Calculated properties

We ran r²SCAN on niobium ruthenium carbide (NbRu3C) (space group No. 221) and found that its crystallographic density Dx is 10.36 g/cm³, its E_coh per atom is 6.64 eV/atom and its density of states at the Fermi level is 0.701 per eV per atom.